Simulation summary

crystal, symmetry, system, functional, result
PdSeTe, P3m1, -, vdW-DF-cx, "near-Fermi-level density of states (DOS, window half-width ≈ 0.2 eV) 0.447 states/eV per atom; mean Fermi speed 6.303 10⁵ m/s"
MgGeN2, R3m, "+1.6% biaxial strain in the (0001) plane, other dimensions held", GGA-PBEsol, ΔE vs. the undeformed cell 6.269 meV atom⁻¹; mean in-plane normal stress in the tension-positive convention 5.248 GPa